Crystal	Symmetry	Case	Functional	WF [eV]
Ge4Pt10Rb	P4/mmm, No. 123	(001) face	DFT (r2SCAN)	2.12
B1 scandium antimonide	-	(100) face	r²SCAN+rVV10	4.33
Co5Ga6	Immm, No. 71	(123) face, ISPIN = 1	DFT-PBEsol	4.85
N2Sc3Si	P63/mmc, No. 194	(21-30) face	DFT (r2SCAN)	2.39